Within HISS, TiRhCuSn (F-43m) (remark: doubtful: the gap is so narrow that the bands may be inverted) is found to have an effective mass of electrons of 1.09 mₑ. C46H26Br6N8O12 (P-1) (pressurized to 2 GPa) was studied in SOGGA (remark: doubtful), where its effective mass of electrons equals 4.70 mₑ.